First-principles data

r²SCAN+rVV10 run on SiO2(101) (α-cristobalite, 4.9 single silanols/nm²), band of the bend of OH bonded to Si (one mode per cell) at the reacting site after the step O-H* + Ir(EtCp)(cod) → O-Ir(cod)* + EtCpH (cod = 1,5-cyclooctadiene), 1.6 nm² cell (remark: not checked against measurements; the product may have lower forms) finished: out-of-plane IR intensity per cell = 84 km/mol